Calculations on a nanosheet of indium monotelluride in R3m, #160 (3 layers) with vdW-DF-cx yield an energy of cleavage of 0.29 J m⁻².

Calculations on Si3Ge2Sn in Imm2, #44 with PBEsol yield a lowest zone-center optical phonon frequency (negative if imaginary) of 69.15 cm-1.

With PBEsol+D3(BJ), we obtain for Cs4Au7Sn2 in R-3m, #166 (remark: doubtful: it includes the strain energy of another functional's geometry) a formation energy of -0.26 eV per atom.

With SevenNet-0 (machine-learned potential), we obtain for Au2CuSn3 in P-3m1, #164 a compression modulus of 73 GPa.

With PBEsol, we obtain for a sheet of HfS3 in P21/m (3 layers) an E_vac − E_VBM of 5.89 eV.

With revTPSS, we obtain for a neutral Zr-on-Ge antisite (site 2 of 2) in HfZrGe2O8 in I-4 (24-atom cell, from the pure elements) (remark: doubtful: it includes the strain energy of another functional's geometry) an E_f of -4.86 eV.

Calculations on a sheet of BiSb3S3Te3 in Cm (1 layer) with PBEsol+D3(BJ) (remark: doubtful) yield an electron affinity of 4.88 eV.

Calculations on a (001) slab of rocksalt gallium(III) nitride (12.8 Å film) with WC yield a γ_surf of 1.13 J m⁻².